[r²SCAN] AlF₂ in Imma, face: (0 1 0) (remark: with most of the surface rearranged): relative area of the {010} form in the equilibrium morphology = 19 %